Calculated properties

crystal & space group & case & functional & remark & result \\
\hline
Au & Fm$\bar{3}$m & Pd_Au at the (111) CTB & RPBE on rescaled r2SCAN geometries (VASP) & not checked against measurements & segregation energy at the site closest to the fault plane (negative = bound) 0.030 eV; segregation energy at the lowest-energy site near the fault (negative = bound) 0.017 eV \\
TaSi$_{2}$ & P6$_{2}$22 & Ta-site Nb at a (0001) planar stacking fault (SF), one half-crystal displaced by 1/6[2$\bar{1}$$\bar{1}$0] relative to the other & PBEsol on r2SCAN geometries & not checked against measurements & segregation energy at the site closest to the fault plane (negative = bound) -0.004 eV \\
RuAl & Pm$\bar{3}$m & scandium on a ruthenium site at an antiphase domain boundary lying on (110), shift vector 1/2[1$\bar{1}$1], laterally offset from the ideal fault structure & RPBE on r2SCAN geometries & not checked against measurements & segregation energy at the site closest to the fault plane (negative = bound) 0.058 eV; segregation energy at the lowest-energy site near the fault (negative = bound) -0.026 eV \\
Pt & Fm$\bar{3}$m & Pt-site W at the (111) ISF & PBEsol on r2SCAN geometries & not checked against measurements & segregation energy at the site closest to the fault plane (negative = bound) -0.071 eV \\
Mg replacing one Ni atom in the topmost atomic layer of the Ni-terminated (100) surface of δ-Ni$_{2}$Si & - & lattice constants ordered b < a < c & r2SCAN+rVV10 on rescaled rev-vdW-DF2 geometries & the same calculation in rev-vdW-DF2 missed its lab check on pure metals; run without spin, though it may be magnetic & impurity segregation energy, E(this site) − E(same site type 4.4 Å deep) -1.63 eV \\
Nb in place of one Ti atom 1.8 Å below the Si-terminated C54-TiSi2(111) surface & - & axes a < b < c & r2SCAN+rVV10 on rescaled rev-vdW-DF2 geometries & the same calculation in rev-vdW-DF2 missed its lab check on pure metals; the clean surface is partly reconstructed; reference state: run without spin, though it may be magnetic & impurity segregation energy, E(this site) − E(same site type 4.7 Å deep) 0.11 eV \\
Ru & P6$_{3}$/mmc & Pt_Ru at the (10$\bar{1}$2) CTB & r²SCAN & not checked against measurements & ΔE$_{seg}$ (smaller-volume site in the fault plane, negative = segregation favored) 0.131 eV; segregation energy at the lowest-energy site near the fault (negative = bound) -0.169 eV \\
CdTe & F$\bar{4}$3m & S_Te at the (111) CTB, rotation twin, q = 0 & r²SCAN & not checked against measurements & segregation energy at the site closest to the fault plane (negative = bound) -0.003 eV; Δγ per 1% of sites (dilute random solution estimate) -0.1 mJ/m² \\
N in place of one Al atom 2.3 Å below the Al-terminated θ-CuAl2(001) surface & - & N relaxes off the site & r2SCAN+rVV10 on rescaled rev-vdW-DF2 geometries & the same calculation in rev-vdW-DF2 missed its lab check on pure metals; metastable, as a structure with a displaced host atom lies lower; reference state: metastable, as a structure with a displaced host atom lies lower & impurity segregation energy, E(this site) − E(same site type 4.7 Å deep) 0.06 eV \\
AlAs & F$\bar{4}$3m & antimony on an arsenic site at an antiphase domain boundary lying on (110), after in-plane rigid-body translation from the ideal configuration, in the 0 charge state & PBEsol on r2SCAN geometries & not checked against measurements; the reference site may not be converged & segregation energy at the site closest to the fault plane (negative = bound) -0.291 eV \\
Si & Fd$\bar{3}$m & Ni interstitial at an extrinsic (111) SF, defect charge of 0 & r2SCAN (VASP) & not checked against measurements & segregation energy at the most favorable site in or next to the fault (negative if bound) -0.337 eV \\
AlN & P6$_{3}$mc & substitutional In on the Al site at the (11$\bar{2}$0) prismatic stacking fault, displacement vector 1/2[1$\bar{1}$01], charge state 0 & PBEsol on r2SCAN geometries & not checked against measurements & segregation energy at the site closest to the fault plane (negative = bound) -0.231 eV \\
W in place of one Si atom 1.4 Å below the Si-terminated MnP-type RhSi(011) surface & - & axes b < a < c & rev-vdW-DF2 & this method missed its lab check on pure metals; a whole plane shifted sideways, so it may depend on the slab's size; reference state: a whole plane shifted sideways, so it may depend on the slab's size & impurity segregation energy, E(this site) − E(same site type 4.2 Å deep) -0.19 eV \\
InAs & F-43m & N on As's site at the coherent twin boundary on (111), a rotation twin, charge 0 & PBEsol on r2SCAN geometries & not checked against measurements & segregation energy at the site closest to the fault plane (negative = bound) -0.011 eV \\
GaAs & F$\bar{4}$3m & antimony on an arsenic site at an antiphase domain boundary lying on (110), after in-plane rigid-body translation from the ideal configuration, in the 0 charge state & HSE06 on r2SCAN geometries (VASP) & not checked against measurements; the reference site may not be converged & segregation energy at the site closest to the fault plane (negative = bound) -0.200 eV \\
SiC & F-43m & C on Si's site at the coherent twin boundary on (111), a rotation twin, charge 0 & HSE06 on r2SCAN geometries & not checked against measurements & segregation energy at the site closest to the fault plane (negative = bound) 0.029 eV; segregation energy at the lowest-energy site near the fault (negative = bound) -0.021 eV \\